First-principles data

| Compound | Method | Calculated density [g/cc] | Formation energy ΔE<sub>cp</sub> relative to the most competing phases [meV atom⁻¹] | Cohesive energy E<sub>c</sub> [eV/atom] | experiment |
|---|---|---|---|---|---|
| scheelite-type hafnium silicate | r2SCAN | 7.71 | 71 | 7.11 | density = 7.76 g/cm³ (scheelite type) |